| compound | symmetry | system | functional | remark | result |
|---|---|---|---|---|---|
| orthorhombic AuSn₂ | Pnnm | - | DFT (r2SCAN) | - | longest Au–X distance (X = first-shell neighbor) 2.769 angstrom |
| η-AuSn₄ | Ccce | uniaxial [001] strain of -0.8% | DFT (r2SCAN) | - | longest Au–X distance (X = first-shell neighbor) 2.897 angstrom; mean strain normal to the load axis 0.257 % |
| Au3Ag | Pmm2 | at 3 GPa | DFT (r2SCAN) | - | longest Au–X distance (X = first-shell neighbor) 2.915 angstrom; volumetric strain -2.048 % |
| monoclinic Na₄AuIBrCl | P2/m | uniaxial [001] strain of -1.6% | DFT (r2SCAN) | - | longest Au–X distance (X = first-shell neighbor) 3.030 angstrom; mean strain normal to the load axis 0.489 % |
| monoclinic CsRbK₂Au₂Sb₂ | Pm | -1% biaxial strain parallel to (001) | DFT (r2SCAN) | - | longest Au–X distance (X = first-shell neighbor) 2.659 angstrom; ε⊥ (normal to the (001) plane) 1.429 % |
| Rb2AuCl | Cmcm | -1.2% uniaxial strain along [010] | hybrid DFT (HSE06) | - | longest Au–X distance (X = first-shell neighbor) 3.011 angstrom; mean strain normal to the load axis 0.281 % |
| orthorhombic PtAu₅ | Cmmm | -3.6% biaxial strain parallel to (100) | DFT (r2SCAN) | - | longest Au–X distance (X = first-shell neighbor) 2.962 angstrom; ε⊥ (normal to the (100) plane) 5.409 % |
| orthorhombic Au₃Cu₅ | Cmmm | - | DFT (r2SCAN) | - | longest Au–X distance (X = first-shell neighbor) 2.804 angstrom |
| AgAu2TeSe3I | Cm | -1.5% uniaxial strain along [001] | DFT (r2SCAN) | - | longest Au–X distance (X = first-shell neighbor) 3.350 angstrom; mean strain normal to the load axis 0.582 % |
| orthorhombic Ca₂Pt₅AuAl₄ | Cmmm | uniaxial [001] strain of +0.75% | DFT (PBEsol) | - | longest Au–X distance (X = first-shell neighbor) 2.784 angstrom; mean strain normal to the load axis -0.231 % |
| BaPtAu4 | Cmmm | at 1 GPa | DFT (r2SCAN) | - | longest Au–X distance (X = first-shell neighbor) 3.400 angstrom; volumetric strain -0.975 % |
| hexagonal CaAuSb | P6₃mc | uniaxial [11̄00] strain of -2.4% | DFT (r2SCAN) | doubtful: two programs disagree under PBEsol | longest Au–X distance (X = first-shell neighbor) 3.441 angstrom |